Zn2SnO4 (P4122) with Sb on 3.12% of the Zn sites (7.7×10²⁰ cm⁻³), periodic array of neutral dopants, site beside 4 O, at the undoped r2SCAN lattice, site symmetry 2, no spin-orbit coupling by LAK on r²SCAN geometries (remark: not checked against measurements) → calculated centroid of the Sb s-derived gap state above the VBM 1.03 eV, calculated lower bound of the Sb s defect band in the gap, referenced to the VB edge 0.80 eV, calculated top of the in-gap Sb s band above the valence band maximum 1.09 eV, Sb s gap-state filling 100 %, Sb character of the Sb s-like in-gap state 29 %